According to r²SCAN, a native hafnium interstitial (Hf_i) in monoclinic HfO2 (charge state 0) (remark: such values missed their lab check, which had only other elements; the frozen core may make Hf's shifts 10 to 20% too large) has an initial-state Hf 4f binding-energy shift from the perfect crystal (one atom 3.4 Å from the defect's centre) of -0.27 eV.